Simulation summary

According to r2SCAN+rVV10//rev-vdW-DF2, the conversion of adsorbed CH₂CH and adsorbed oxygen into adsorbed C₂H₂ and adsorbed OH on Co(0001) (remark: the same calculation in rev-vdW-DF2 missed its lab check) has an activation barrier from the separately adsorbed reactants of 0.80 eV.
At the transition-state theory on rev-vdW-DF2//r2SCAN+rVV10 level, the reaction RuO4 → RuO4 (which only trades O with the surface, and is left with no bond to it) on SiO₂ (amorphous, 4.1 surface F per nm²) (1.45 nm² cell, gas at 10 Pa) (remark: this method missed its lab check on sticking probabilities; one patch of a glass that a learned potential made; the slab has a lower form; with estimated vibrations) shows a Arrhenius activation energy of the reaction from the adsorbed state (250 °C) of 2.26 eV, a log10 of the rate constant of the reaction from the adsorbed state in s⁻¹ (250 °C) of -10.7 and a log10 of the reaction probability per collision (250 °C) of -23.1.
At the r2SCAN level, an In atom (bonded to 6 O; 2.73 Å from the defect) at an O vacancy holding two H (charge +2; as one H on metal and a hydroxyl; the missing O was bonded to 2 In, 1 Ga and 1 Zn; nearest metals In at 2.0 Å, In at 2.2 Å, Ga at 2.2 Å, Zn at 2.9 Å and Ga at 3.4 Å) in amorphous In-Ga-Zn-O (In:Ga:Zn = 3:1:2) (remark: such values missed their lab check, which had only other elements; a learned potential made the glass) shows a quadrupole coupling C_Q of ¹¹⁵In of -166 MHz and a field-gradient asymmetry η of 0.34.
According to harmonic transition-state theory on RPBE//rev-vdW-DF2, the rearrangement of adsorbed Ta(NH₃)Cl₂ to adsorbed Ta(HCl)(NH₂)Cl on the N-terminated (101̄1) surface of ε-TaN (remark: further bonds break past the saddle) has a log10 of the forward rate constant in s⁻¹ (200 °C) of -7.0, a log10 of the forward rate constant in s⁻¹ (300 °C) of -3.5, a log10 of the forward rate constant in s⁻¹ (400 °C) of -1.1 and a log10 of the backward rate constant in s⁻¹ (300 °C) of 5.8.
At the transition-state theory on optB88-vdW//r2SCAN+rVV10 level, MoO2Cl2 adsorbed on a full inhibitor layer of acetic acid (bound by AcOH + OH* → C2H3O2* + H2O; 4.5 per nm²) on hydroxylated m-ZrO₂(1̄11) with 4.5 × 10¹⁴ bridging OH/cm² (1.33 nm² cell, gas at 10 Pa) (remark: not checked against measurements; with estimated vibrations) shows a log10 of the equilibrium fractional coverage by the intact molecule, ignoring reactions (400 °C) of -2.9.
At the r2SCAN level, a freestanding 2.36 nm thick membrane with (001) surface orientation, made of NbAs (I4₁md, no. 109) (16 atomic layers, unlike faces with the top one Nb-terminated, 300 K, current along the more conductive in-plane <100> axis) (remark: not checked against measurements; magnetic here, unlike the bulk, perhaps spuriously) shows a ballistic conductance per width (Fermi level shifted by -0.2 eV) of 9.19 G₀/nm, a ballistic conductance per width (Fermi level shifted by -0.1 eV) of 8.02 G₀/nm, a ballistic conductance per width (Fermi level shifted by +0.1 eV) of 5.02 G₀/nm and a ballistic conductance per width (Fermi level shifted by +0.2 eV) of 5.57 G₀/nm.
According to scalar-relativistic Hartree-Fock, an isolated pair of neutral Mn and Mo atoms (lowest electronic state found, head-on collision, by centre-of-mass energy) (remark: not checked against measurements) has a distance of closest approach (at 3000 eV) of 0.4124 Å.
At the RPBE//rev-vdW-DF2 level, F adatom on Rh(211) (remark: the same calculation in rev-vdW-DF2 missed its lab check) shows an adsorption energy (negative if bound) of -3.85 eV and a formation energy (against HF(g) and H2(g)) of -0.17 eV.
At the transition-state theory with Eckart tunneling on PW6B95-D3(BJ)//ωB97X-D3(BJ) level, the gas-phase protolysis BCl3 + CH3OH → BCl2OCH3 + HCl (remark: the same calculation in ωB97M-V missed its lab check on rates) shows a log10 of the rate constant in cm³ molecule⁻¹ s⁻¹ (100 °C, high-pressure limit) of -17.5, a log10 of the rate constant in cm³ molecule⁻¹ s⁻¹ (200 °C, high-pressure limit) of -16.8, a log10 of the rate constant in cm³ molecule⁻¹ s⁻¹ (300 °C, high-pressure limit) of -16.2 and a log10 of the rate constant in cm³ molecule⁻¹ s⁻¹ (400 °C, high-pressure limit) of -15.8.
According to r2SCAN+rVV10, Hf₀.₅Zr₀.₅O₂ in the tetragonal P42/nmc phase with 6.25% germanium substitution on the cation sublattice (clamped to the polar phase's (001) plane at -1% biaxial strain, in its own lowest orientation, one quasi-random Hf15Zr15Ge2O64 cell) has an effective coordination number of O of 3.0 and a mean bond length of O of 2.091 Å.
According to RPBE//r2SCAN+rVV10, the reaction H* + H* → H2(g) (recombinative desorption) at neighbouring atoms of two dimers in one row (Si-H and Si-H) on hydrogen-terminated Si(001)-2×1 surface, in-plane strain +1.5% (positive = tensile) (2.44 nm² cell) (remark: not checked against measurements) has a reaction energy (to the separated products) of 2.07 eV, a reaction energy (to the adsorbed products, before desorption) of 2.10 eV and a desorption energy of the gaseous product of -0.03 eV.
At the r2SCAN on r2SCAN+rVV10 geometries level, an unsupported (101̄0) nanosheet of 6 cation layers taken from the wurtzite polymorph of AlN (P6_3mc) (at -2% biaxial strain, bare) (remark: not checked against measurements) shows a surface energy (mean of both faces, relative to the equally strained crystal) of 2.6 J/m2, an energy relative to the bulk wurtzite (P63mc) phase without strain of 429.8 meV per cation, an energy of the equally strained crystal that it was cut from relative to the bulk wurtzite (P63mc) phase without strain of 25.4 meV per cation and a magnitude of the difference between its faces' vacuum levels of 0.00 eV.